DFT results

## Pm-3m SrZrO3(100) on P-4m2 HgCdTe2(001) [zincblende (100)]
r2SCAN+rVV10 results
work of separation: 0.507 J/m²
shortest distance across: 2.31 Å
interface dipole: -1.41 eV

## BeO2H2(011) (P212121)/KSmS2(10-14) (R-3m)
r2SCAN+rVV10 results
work of separation: 0.637 J/m²
shortest distance across: 2.09 Å
interface dipole: 0.199 eV

## Sn(100) on SnO2(101) (rutile structure)
r2SCAN+rVV10 results
spacing: 2.09 Å

## ScAlN2(010) (Pmc21) [wurtzite (10-10)]/SrTiO3(110) (Pm-3m), lattice match 2
r2SCAN+rVV10 results
work of separation: 1.79 J/m²
shortest distance across: 1.93 Å
interface dipole: -1.51 eV

## Au(111) on top of rock salt-type TiN(110)
r2SCAN+rVV10 results
work of separation: 2.32 J/m²
work of adhesion (at most twice the metal's surface energy): 2.32 J/m²
contact angle: 26.0 degrees
spacing: 2.40 Å

## Mo0.25W0.75S2/HfSSe bilayer
r2SCAN+rVV10 with HSE06 band edges results
remark: this method failed a lab check: barrier for holes
hole barrier from the lower sheet into the upper: -0.222 eV

## TbN(100) (Fm-3m) covered by Ta(100) (Im-3m)
r2SCAN+rVV10 with HSE06 band edges results
remark: this method failed a lab check: a barrier's change between two metals on one substrate; 4f levels left out
electron barrier: -0.296 eV
hole barrier: 1.03 eV

## Cs2PtCl6(100) (Fm-3m)/Ca4Bi2O(001) (I4/mmm)
r2SCAN+rVV10 results
work of separation: 0.174 J/m²
shortest distance across: 2.98 Å
interface dipole: -0.433 eV

## R-3m PtCoO2(01-12) on Fd-3m Ge(110)
r2SCAN+rVV10 results
remark: this method failed a lab check: work of separation
work of separation: 1.72 J/m²

## Pm-3m LaMg(100) on Cmce LaOS(201)
r2SCAN+rVV10 results
remark: this method failed a lab check: work of separation
work of separation: 2.55 J/m²

## Fm-3m Rh2P(100) on Pm-3m RbCaF3(100), fit 2
r2SCAN+rVV10 with HSE06 band edges results
remark: this method failed a lab check: a barrier's change between two metals on one substrate
electron barrier: 2.63 eV
hole barrier: 6.09 eV

## MoTe2(0001) (P63/mmc)/TiO2(100) (P42/mnm)
r2SCAN+rVV10 results
work of separation: 0.290 J/m²
shortest distance across: 3.30 Å
interface dipole: -0.537 eV